crystal	space group	system	theory	result
AlNb6As	No. 200	-	PBEsol	lattice constant a 5.111 Å
niobium carbide	No. 139	sulfur incorporated on the carbon sublattice (S_C), biaxial ε∥ = +1.6% on (001), 25% S	PBEsol	lattice constant a 3.196 Å; lattice constant c 4.884 Å; mean distance from the doped site to its 6 nearest neighbours 2.460 Å; change in volume per atom 10.49 %